Simulation summary

| Formula | Space group | Case | Functional | Remark | Result |
|---|---|---|---|---|---|
| MnGaSbS | #160 | - | DFT (PBEsol) | not the ground state | DOS near E_F (about ±0.2 eV) 0.221 states/eV per atom; Fermi velocity averaged over the Fermi surface 2.692 10⁵ m/s; spin polarization near the Fermi level -49.96 %; maximum atom-resolved spin moment 4.135 Bohr magnetons |
| Ni3Sn4 | #12 | -1.2% uniaxial strain along [100] | DFT (PBEsol) | doubtful: the average over energy may be far from the value at the Fermi level itself, and can even change the other way | DOS near E_F (about ±0.2 eV) 0.402 states/eV per atom |